Computed values

| Compound | Symmetry | System | Method | Density of states within about 0.2 eV of the Fermi level [states/eV per atom] |
|---|---|---|---|---|
| hexagonal Ga3Pd2Y3Ge | P-62m | (10-10) surface, 19.1 Å film | DFT (LDA) | 0.462 |